DFT results

r²SCAN predicts that MgCrO4 in C2/m has a strongest infrared line of 763 cm-1, a strongest infrared line's intensity of 558 km/mol, a total infrared intensity of 3712 km/mol and a highest polar longitudinal frequency of 1087 cm-1. HSE06 gives monoclinic K₂TiHF₇ in P2₁/m, No. 11 an electronic permittivity of 2.01, a refractive index of 1.42, a birefringence of 0.036, a reflectance below the gap of 0.030 and an electronic polarisability of 9.61 Å³ per formula unit. r²SCAN predicts that tetragonal Ag₂GaBO₄ in I4̄, No. 82 has a largest Pockels coefficient of 4.29 pm/V, a largest n3r of 41.5 pm/V and a largest n3r over the permittivity along the field of 3.64 pm/V. r2SCAN+U predicts that tetragonal sodium ferrite in P4₁2₁2, No. 92 (300 K) has a lattice thermal conductivity (a) of 3.4 W/(m K), a lattice thermal conductivity (b) of 3.4 W/(m K) and a lattice thermal conductivity (c) of 5.0 W/(m K).